DFT results

Task: estimate the r2SCAN meta-GGA result for a regular Hf atom (as a self-trapping site) near the interface of amorphous HfO2 on amorphous SiO2 (1.7 Å into the amorphous HfO2 from interface 1, at a site bonded to 6 O, Fermi level at the VBM of amorphous HfO2) (remark: one site in one model; not checked against measurements).
Answer: formation energy for charge 0 with the neutral as-built site as zero 0.00 eV, formation energy for charge -1 with the neutral as-built site as zero 4.28 eV and formation energy for charge -2 with the neutral as-built site as zero 8.98 eV

Q: What does HISS give for a normal Si–Si bond close to the interface between a nitrided SiO2 film and a (001)-oriented Si substrate (1.2 Å into the Si from interface 1, at a site bonded to 1 N + 3 Si, Fermi level at the VBM of Si) (remark: one site in one model; not checked against measurements)?
A: The formation energy for charge 0 with the neutral as-built site as zero is 0.00 eV.